Calculated properties

SevenNet-0 (machine-learned potential) run on Bi2CuNiMn2 (P-4m2) finished: formation energy = 0.14 eV/atom
PET-OMat-S (machine-learned potential) run on InPd2Ni2Au2Ge (P3m1), superlattice, 1/1 stacking finished: formation energy = 0.06 eV/atom
DFT (PBE) run on CoMoTa2 (Fm-3m) finished: formation energy = -0.14 eV/atom
DFT (PBEsol) run on La3Sc (Imm2) finished: formation energy = 0.07 eV/atom
DFT (PBE) run on NbWS2Te2 (P3m1) (remark: doubtful: it includes the strain energy of another functional's geometry) finished: formation energy = -0.54 eV/atom
DFT (PBE) run on NbZrN2 (P4/mmm) finished: formation energy = -1.33 eV/atom
DFT (PBEsol) run on Al3PAsSb (Cm) finished: formation energy = -0.34 eV/atom
DFT (r2SCAN) run on NbTaTiC3 (P3m1) finished: formation energy = -0.86 eV/atom
PET-OMAD-S (machine-learned potential) run on MoW3 (P2/m) finished: formation energy = 0.00 eV/atom
DFT (PBEsol) run on NbAs (I4_1md) finished: formation energy = -0.75 eV/atom
DFT (PBEsol) run on Pb2La3Ca3 (R-3m), superlattice, 2/2 stacking finished: formation energy = -0.40 eV/atom
DFT (PBE) run on GaBIn2P4 (P-4m2), 3 + 3 superlattice finished: formation energy = -0.06 eV/atom